DFT results

Formula & Space group & System & Theory & Voltage for one added Li atom [V] & Volume that one added Li atom takes up [Å³] & Change of the cell's net moment with one Li atom added [μB] \\
\hline
Sr$_2$Pt$_7$Ga$_{12}$ & P$\bar{6}$, hexagonal & Li$_{\mathrm{i}}$ defect & r²SCAN & -0.02 & 17.6 & 0.00 \\